{"compound": "cubic FrCsAgTlCl6", "space_group": "F-43m, No. 216", "method": "r2SCAN+rVV10+SOC", "volume per atom [Å3/atom]": 29.2}
{"compound": "trigonal Ga3AlPAs3", "space_group": "P3m1, No. 156", "system": "-1% (0001) biaxial strain", "method": "r²SCAN", "remark": "without LO-TO splitting", "top zone-centre optical mode [1/cm]": 388}
{"compound": "cubic SrCaZnGa", "space_group": "F-43m, No. 216", "method": "HSE06", "density of states N(E) averaged over approximately EF ± 0.2 eV [states/eV per atom]": 0.515, "arithmetic mean of the Voigt and Reuss shear moduli [GPa]": 21.18, "Hill-averaged Young's modulus [GPa]": 52.13, "elastic stiffness coefficient c11 [GPa]": 47.67, "elastic stiffness coefficient c12 [GPa]": 24.59, "elastic stiffness coefficient c44 [GPa]": 31.77}
{"compound": "Au2HgSiSSe3", "space_group": "Cm", "method": "r²SCAN", "E_f [eV atom⁻¹]": -0.22}
{"compound": "rhombohedral MgCdCa2O4", "space_group": "R3m, No. 160", "method": "GGA-PBEsol", "electron effective mass [m0]": 0.34}
{"compound": "monoclinic Na2Li2HfO4", "space_group": "C2/m, No. 12", "method": "LDA", "electron effective mass [m0]": 0.56}
{"compound": "tetragonal CaRhSn", "space_group": "P4/nmm, No. 129", "method": "MACE-MPA-0 (machine-learned potential)", "E_f [eV atom⁻¹]": -0.68}
{"compound": "monoclinic ZrSn2Te6", "space_group": "C2/m, No. 12", "method": "rVV10", "remark": "without LO-TO splitting", "top zone-centre optical mode [1/cm]": 186}
{"compound": "OsB", "space_group": "P-6m2", "method": "TPSS", "calculated band gap [eV]": 0.00}
{"compound": "cubic Ti3Ag", "space_group": "Pm-3n, No. 223", "system": "-1% (001) biaxial strain", "method": "HSE06", "frequency of the lowest Γ-point optical mode (negative values denote imaginary frequencies) [1/cm]": 125.6}
{"compound": "LiVS3", "space_group": "Cm", "method": "GGA-PBEsol", "remark": "doubtful", "average electronic part of the relative permittivity": 7.270, "directionally averaged long-wavelength refractive index": 2.696}
{"compound": "orthorhombic KZnAuSe2", "space_group": "Cmme, No. 67", "method": "r²SCAN", "electron effective mass [m0]": 0.35}